Simulation summary

At the GGA-PBEsol level, RbCN (Pmmn, #59) (on the lattice of KCN) shows a mean distance to the nearest neighbour of 1.735 Å and a mean distance from the Rb site to its 8 nearest neighbours of 3.009 Å.
At the r²SCAN level, Ir3Au (I4/mmm) (on the lattice of Ir3Rh) shows a mean distance to the nearest neighbour of 2.714 Å and a mean distance from the Au site to its 12 nearest neighbours of 2.715 Å.
According to HSE, AlAgMo2O8 (P-3m1) (on the lattice of ScAgMo2O8) has a mean distance to the nearest neighbour of 1.851 Å and a mean distance from the Al site to its 6 nearest neighbours of 1.954 Å.
At the r²SCAN level, Cd2SnGeAs2Sb2 (P1, #1) (on the lattice of Cd2SnPbAs2Sb2) shows a mean distance to the nearest neighbour of 2.652 Å and a mean distance from the Ge site to its 4 nearest neighbours of 2.626 Å.
According to r²SCAN, Cu2In2SnSb (R3m, #160) (on the lattice of Au2In2SnSb) has a mean distance to the nearest neighbour of 2.860 Å and a mean distance from the Cu site to its 8 nearest neighbours of 2.895 Å.
According to GGA-PBEsol, MnFe3Co (I4mm, #107) (on the lattice of MnFe3Pt) has a mean distance to the nearest neighbour of 2.486 Å and a mean distance from the Co site to its 14 nearest neighbours of 2.684 Å.
At the GGA-PBEsol level, TiMoCo3Pt3 (P-4m2) (-2.25% biaxial strain in the (001) plane, other dimensions held) shows a mean distance to the nearest neighbour of 2.575 Å, a shortest distance from Pt to its first shell of neighbours of 2.566 Å and a longest distance from Pt to its first shell of neighbours of 2.701 Å.
According to r²SCAN, Zr3Pt4Ge4 (Immm, #71) (on the lattice of Zr3Ni4Ge4) has a mean distance to the nearest neighbour of 2.472 Å and a mean distance from the Pt site to its 10 nearest neighbours of 2.661 Å.
According to HSE, α-quartz SiO2 (P3221) (+2.4% shear strain between [11-20] and [0001]) has a mean distance to the nearest neighbour of 1.609 Å, a shortest distance from O to its first shell of neighbours of 1.606 Å and a longest distance from O to its first shell of neighbours of 1.615 Å.
According to GGA-PBEsol, CaFe3O4 (Pm-3m, #221) (spins up-up-down) has a mean distance to the nearest neighbour of 2.188 Å.
At the r²SCAN level, Cd5Zn2Se2Te5 (R3m, #160) (+2.4% uniaxial strain along [0001], other dimensions held) shows a mean distance to the nearest neighbour of 2.727 Å, a shortest distance from Se to its first shell of neighbours of 2.659 Å and a longest distance from Se to its first shell of neighbours of 2.717 Å.
According to r²SCAN, Ni2AgS4 (P2/m) (on the lattice of Pt2AgS4) has a mean distance to the nearest neighbour of 2.328 Å and a mean distance from the Ni site to its first shell of neighbours of 2.327 Å.
According to r2SCAN+rVV10, MnS6F2 (C2/m, #12) (-3.6% biaxial strain in the (010) plane, other dimensions held) has a mean distance to the nearest neighbour of 2.072 Å, a shortest distance from Mn to its first shell of neighbours of 2.122 Å and a longest distance from Mn to its first shell of neighbours of 2.122 Å.
According to HSE, Ba2YInAg2S2Se4 (C2/m, #12) (+1.5% uniaxial strain along [100], other dimensions held) has a mean distance to the nearest neighbour of 2.722 Å, a shortest distance from S to its first shell of neighbours of 2.550 Å and a longest distance from S to its first shell of neighbours of 3.150 Å.
According to r²SCAN, Ga5AlN3As3 (P3m1, #156) (+2.4% biaxial strain in the (0001) plane, other dimensions held) has a mean distance to the nearest neighbour of 2.117 Å, a shortest distance from N to its first shell of neighbours of 1.966 Å and a longest distance from N to its first shell of neighbours of 2.175 Å.
According to rVV10, SbS (P63mc, #186) (remark: doubtful) has a mean distance to the nearest neighbour of 2.785 Å and a shortest distance from Sb to another atom of 2.785 Å.